DFT results

| compound | system | functional | result |
|---|---|---|---|
| GaN (gallium mononitride) | Rh at an interstitial site, charge +3, atom: Ga with 4 N at 1.81 to 2.07 Å and 1 Rh at 2.32 Å, 2.3 Å from the defect | DFT (r2SCAN) | ground-state q$_{Bader}$(Ga) 1.59 e; change in Ga Bader charge relative to the perfect crystal -0.02 e |
| beta-gallium sesquioxide | complex of a Ca dopant on a Ga site and a Be dopant on a Ga site, charge state 0, at two Ga sites coordinated by 4 O at 1.84–1.87 Å and 6 O at 1.94–2.08 Å, respectively | DFT (r2SCAN) | Ga Bader charge (one atom, 3.1 Å from the defect center) 1.98 e; mean Bader charge on 2 O atoms at 3.3 Å from the defect centre -1.33 e; O Bader charge (one atom, 4.0 Å from the defect center) -1.31 e; Ga Bader charge (one atom, 4.0 Å from the defect center) 1.92 e; Ga Bader charge (one atom, 4.2 Å from the defect center) 2.00 e; O Bader charge (one atom, 4.3 Å from the defect center) -1.30 e |